{"formula": "HfZrO4 (HZO)", "sg": "Pc", "case": "Pt dopant on a Hf site, polar orthorhombic phase, Hf and Zr in alternate (001) planes, charge -2, atom: Zr with 7 O at 2.04 to 2.33 Å and 1 Pt at 2.86 Å, 2.9 Å from the defect", "xc": "r²SCAN ΔSCF", "remark": "such values missed their lab check, which had only other elements", "core-level Zr 3d binding-energy shift (relative to the perfect crystal) [eV]": -0.35, "initial-state part of the Zr 3d shift (relative to the perfect crystal) [eV]": -0.21, "final-state (screening) part of the Zr 3d shift (relative to the perfect crystal) [eV]": -0.14}
{"formula": "monoclinic zirconium dioxide", "sg": "P21/c", "case": "F dopant on an O site paired with an Al dopant on a Zr site, charge 0, on the O site with 3 Zr at 2.05 to 2.16 Å, atom: Zr with 6 O at 2.04 to 2.25 Å and 1 F at 2.20 Å, 2.2 Å from the defect", "xc": "PBEsol ΔSCF on r²SCAN geometries", "remark": "such values missed their lab check, which had only other elements", "core-level Zr 3d binding-energy shift (relative to the perfect crystal) [eV]": 0.27}
{"formula": "amorphous ZrO2 film on amorphous SiO2", "case": "Zr atom (bonded to 7 O at 2.03 to 2.23 Å; 6.2 Å into the amorphous ZrO2 from the interface) in a stack", "xc": "HSE06 ΔSCF", "remark": "atoms' shifts narrowly missed their lab check; one small model of the interface", "core-level Zr 3d binding-energy shift (relative to the mean line inside the amorphous ZrO2) [eV]": -0.04}
{"formula": "(010)-oriented monoclinic ZrO2 between two (001)-oriented TiN electrodes with O added at an areal density of 5.5 nm⁻²", "case": "Zr atom (bonded to 6 O at 1.95 to 2.18 Å; 3.1 Å into the monoclinic ZrO2(010) from the electrode's outer plane) in a stack", "xc": "PBEsol ΔSCF on r²SCAN geometries", "remark": "atoms' shifts narrowly missed their lab check; one small model of the interface; the shift's zero is unsure by a few tenths of an eV", "core-level Zr 3d binding-energy shift (relative to the mean line 3 to 5.5 Å from the metal in the monoclinic ZrO2(010)) [eV]": -0.35, "initial-state part of the Zr 3d shift (relative to the mean line 3 to 5.5 Å from the metal in the monoclinic ZrO2(010)) [eV]": -0.35, "final-state (screening) part of the Zr 3d shift (relative to the mean line 3 to 5.5 Å from the metal in the monoclinic ZrO2(010)) [eV]": 0.00}
{"formula": "amorphous ZrO2 film on amorphous Al2O3", "case": "Zr atom (bonded to 6 O at 1.99 to 2.61 Å; 2.2 Å from the defect's centre; 0.6 Å into the amorphous ZrO2 from the interface) at an O vacancy (charge +2; 0.3 Å into the amorphous Al2O3 from the interface) in a stack", "xc": "PBEsol ΔSCF on HSE06 geometries", "remark": "atoms' shifts narrowly missed their lab check; one small model of the interface; includes a wider rearrangement of the stack; atoms move off their sites; the defect has rebonded away from its first site; not converged with the cell's size", "core-level Zr 3d binding-energy shift (relative to the mean line inside the amorphous ZrO2 without the defect) [eV]": 0.53, "initial-state part of the Zr 3d shift (relative to the mean line inside the amorphous ZrO2 without the defect) [eV]": 0.38}
{"formula": "amorphous Hf0.5Zr0.5O2 film on amorphous SiO2", "case": "Zr atom (bonded to 6 O at 1.99 to 2.58 Å; 5.7 Å into the amorphous Hf0.5Zr0.5O2 from the interface) in a stack", "xc": "HSE06 ΔSCF", "remark": "atoms' shifts narrowly missed their lab check; one small model of the interface", "core-level Zr 3d binding-energy shift (relative to the mean line inside the amorphous Hf0.5Zr0.5O2) [eV]": -0.04}